Computed values

We ran MACE-MPA-0 (machine-learned potential) on Ge substituting for In (next to 3 Ag, 12 Cu and 1 In) in AgCu8In3 (P3m1) (1 in 9) and found that its substitution energy is 0.58 eV. We ran hybrid DFT (HSE06) on the Al2Pd(110) surface (Fm-3m) (18.7 Å thick layer) and found that its work function is 4.44 eV. We ran DFT-PBEsol on the Ge5Si(110) surface (C2/m) (7.6-Å-thick slab passivated with hydrogen) and found that its calculated band gap is 1.70 eV. When titanium incorporated on the iodine sublattice in caesium iodate (Pmn2_1, no. 31) (site fraction 1/6) is calculated with DFT (r2SCAN), the net spin moment of the cell is 1 μB and the largest spin moment on one atom is 0.513 μB.